According to r²SCAN, hcp Zn (space group P63/mmc) has an average distance from Zn to its 12 nearest neighbors of 2.735 angstrom. At the r²SCAN level, Mg6Zn5In (space group Imm2) shows an average distance from Zn to its 12 nearest neighbors of 3.038 angstrom.